Calculated properties

Within rigid-ion Morse (force field), orthorhombic O$_{2}$Ti (space group Pna2$_{1}$) (constrained to the GeO$_{2}$ lattice) (remark: without LO-TO splitting) is found to have a top optical phonon of 1002 cm⁻¹. In experiments on unstrained O2Ti (rutile, P42/mnm), the highest zone-centre phonon is 826 cm⁻¹ (B2g, highest Raman-active mode).

cubic NPtV$_{3}$ (space group Pm$\bar{3}$m) was studied in HSE, where its density of states within about 0.2 eV of the Fermi level equals 0.723 states/eV per atom, its shear modulus (Hill average) equals 106.8 GPa, its Young's modulus (Hill average) equals 285.0 GPa, its elastic constant C11 equals 419.3 GPa, its elastic constant C12 equals 220.2 GPa and its elastic constant C44 equals 112.0 GPa.